SrSi7N10 in #7 / HSE06 hybrid DFT / high-frequency dielectric constant ε_∞ 3.85 / real part of the refractive index 1.96 / double refraction 0.017 / below-bandgap Fresnel reflectance 0.105 / optical polarizability 24.7 Å³ per formula unit
MgInMoO4 in #74 / HSE06 hybrid DFT / high-frequency dielectric constant ε_∞ 4.08 / real part of the refractive index 2.02 / double refraction 0.210 / below-bandgap Fresnel reflectance 0.114 / optical polarizability 10.6 Å³ per formula unit
Sc2O(TeO3)2 in #15 / r2SCAN meta-GGA (remark: has imaginary modes) / high-frequency dielectric constant ε_∞ 4.01 / real part of the refractive index 2.00 / double refraction 0.065 / below-bandgap Fresnel reflectance 0.111 / optical polarizability 20.0 Å³ per formula unit / wavenumber of the highest-lying longitudinal polar phonon 774 cm^-1
KHoP4O12 in C2/c / HSE06 hybrid DFT / high-frequency dielectric constant ε_∞ 2.54 / real part of the refractive index 1.59 / double refraction 0.008 / below-bandgap Fresnel reflectance 0.052 / optical polarizability 18.8 Å³ per formula unit
Ga2AlAsTe3 in #8 / r2SCAN and r2SCAN+rVV10 / high-frequency dielectric constant ε_∞ 9.80 / lattice contribution to the static dielectric constant 2.60 / real part of the refractive index 3.13 / double refraction 0.041 / below-bandgap Fresnel reflectance 0.266 / optical polarizability 35.4 Å³ per formula unit
AgMnO2 in C2/m / HSE06 hybrid DFT / high-frequency dielectric constant ε_∞ 5.83 / real part of the refractive index 2.42 / double refraction 0.357 / below-bandgap Fresnel reflectance 0.172 / optical polarizability 7.43 Å³ per formula unit
half-Heusler HfRhAs / r2SCAN meta-GGA / high-frequency dielectric constant ε_∞ 15.9 / lattice contribution to the static dielectric constant 5.13 / real part of the refractive index 3.99 / double refraction 0.000 / below-bandgap Fresnel reflectance 0.359 / optical polarizability 11.0 Å³ per formula unit
Ti8O15 in P-1 / r2SCAN+U and HSE06 / high-frequency dielectric constant ε_∞ 6.78 / lattice contribution to the static dielectric constant 44.0 / real part of the refractive index 2.60 / double refraction 0.648 / below-bandgap Fresnel reflectance 0.198 / optical polarizability 38.4 Å³ per formula unit
Mg2V3O8 in #12 / HSE06 hybrid DFT / high-frequency dielectric constant ε_∞ 4.56 / real part of the refractive index 2.14 / double refraction 0.441 / below-bandgap Fresnel reflectance 0.131 / optical polarizability 17.7 Å³ per formula unit
Nd2WO6 in P212121 / r2SCAN meta-GGA / high-frequency dielectric constant ε_∞ 4.36 / lattice contribution to the static dielectric constant 13.8 / real part of the refractive index 2.09 / double refraction 0.034 / below-bandgap Fresnel reflectance 0.124 / optical polarizability 16.2 Å³ per formula unit
rhombohedral tricalcium silicate / r2SCAN meta-GGA / high-frequency dielectric constant ε_∞ 3.09 / lattice contribution to the static dielectric constant 10.1 / real part of the refractive index 1.76 / double refraction 0.017 / below-bandgap Fresnel reflectance 0.075 / optical polarizability 11.8 Å³ per formula unit; vs lab value: refractive index 1.722 (hexagonal, at 589 nm, in the basal plane), size of the birefringence 0.006 (hatrurite, at 589 nm, approximate value, natural mineral)
SrCaAuSb in F-43m / r2SCAN and r2SCAN+rVV10 / high-frequency dielectric constant ε_∞ 23.2 / lattice contribution to the static dielectric constant 12.5 / real part of the refractive index 4.82 / double refraction 0.000 / below-bandgap Fresnel reflectance 0.431 / optical polarizability 23.5 Å³ per formula unit
Ba5Si2N6 in P212121 / r2SCAN meta-GGA / high-frequency dielectric constant ε_∞ 5.96 / lattice contribution to the static dielectric constant 14.4 / real part of the refractive index 2.44 / double refraction 0.123 / below-bandgap Fresnel reflectance 0.175 / optical polarizability 36.5 Å³ per formula unit
Ga2TiO5 in #4 / HSE06 hybrid DFT / high-frequency dielectric constant ε_∞ 4.02 / real part of the refractive index 2.01 / double refraction 0.025 / below-bandgap Fresnel reflectance 0.112 / optical polarizability 10.6 Å³ per formula unit
potassium tetrabromopalladate(II) (K2PdBr4) in #123 / HSE06 hybrid DFT / high-frequency dielectric constant ε_∞ 2.98 / real part of the refractive index 1.73 / double refraction 0.216 / below-bandgap Fresnel reflectance 0.071 / optical polarizability 21.6 Å³ per formula unit
half-Heusler LiAlSi / HSE06 hybrid DFT / high-frequency dielectric constant ε_∞ 13.0 / real part of the refractive index 3.61 / double refraction 0.000 / below-bandgap Fresnel reflectance 0.320 / optical polarizability 9.89 Å³ per formula unit
tantalum pentoxide (Ta2O5) in #12 / r2SCAN and r2SCAN+rVV10 / high-frequency dielectric constant ε_∞ 4.74 / lattice contribution to the static dielectric constant 38.9 / real part of the refractive index 2.18 / double refraction 0.296 / below-bandgap Fresnel reflectance 0.137 / optical polarizability 12.7 Å³ per formula unit; vs lab value: Ta2O5 (phase not stated): electronic permittivity 4.84 (refractive index squared), refractive index 2.24 (single crystal, at 514.5 nm)
AgGaAl4S8 in #111 / HSE06 hybrid DFT / high-frequency dielectric constant ε_∞ 4.71 / real part of the refractive index 2.17 / double refraction 0.021 / below-bandgap Fresnel reflectance 0.136 / optical polarizability 40.1 Å³ per formula unit
calcium borohydride diammoniate (Ca(NH3)2(BH4)2) in #60 / r2SCAN and r2SCAN+rVV10 / high-frequency dielectric constant ε_∞ 2.54 / lattice contribution to the static dielectric constant 2.28 / real part of the refractive index 1.59 / double refraction 0.019 / below-bandgap Fresnel reflectance 0.053 / optical polarizability 12.6 Å³ per formula unit
Zr2MoO6 in P-1 / HSE06 hybrid DFT / high-frequency dielectric constant ε_∞ 5.64 / real part of the refractive index 2.38 / double refraction 0.355 / below-bandgap Fresnel reflectance 0.166 / optical polarizability 14.8 Å³ per formula unit
Ca3Mo2O7 in #9 / HSE06 hybrid DFT / high-frequency dielectric constant ε_∞ 5.27 / real part of the refractive index 2.30 / double refraction 0.073 / below-bandgap Fresnel reflectance 0.155 / optical polarizability 21.4 Å³ per formula unit
Ba2InF7 in P21/c / r2SCAN meta-GGA / high-frequency dielectric constant ε_∞ 2.39 / lattice contribution to the static dielectric constant 5.88 / real part of the refractive index 1.55 / double refraction 0.009 / below-bandgap Fresnel reflectance 0.046 / optical polarizability 12.2 Å³ per formula unit
Cs2ZrO3 in Cmcm / r2SCAN meta-GGA / high-frequency dielectric constant ε_∞ 3.33 / lattice contribution to the static dielectric constant 10.3 / real part of the refractive index 1.83 / double refraction 0.065 / below-bandgap Fresnel reflectance 0.085 / optical polarizability 13.6 Å³ per formula unit
IrF3 in R-3c / r2SCAN meta-GGA / high-frequency dielectric constant ε_∞ 4.73 / lattice contribution to the static dielectric constant 1.10 / real part of the refractive index 2.18 / double refraction 0.093 / below-bandgap Fresnel reflectance 0.137 / optical polarizability 6.40 Å³ per formula unit